Calculated properties

[r2SCAN meta-GGA] Au4Al (P213): bulk modulus K = 143 GPa
[r2SCAN meta-GGA] monoclinic zinc vanadium oxide Zn₄V₂O₉ (#4): bulk modulus K = 111 GPa
[r2SCAN meta-GGA] monoclinic indium niobium oxide InNbO₄ (#12): bulk modulus K = 165 GPa [observed: InNbO4 (wolframite, P2/c): bulk modulus 179 GPa]
[r2SCAN meta-GGA] orthorhombic Hf-Zn-Al compound Hf₂Zn₃Al₃ (#47): bulk modulus K = 116 GPa